Simulation summary

* trigonal Zr3HfSe6Te2 in #156, under biaxial strain of -1.5% in the (0001) plane: HSEsol electronic DOS in a window of about ±0.4 eV centered on the Fermi energy 0.151 states/eV per atom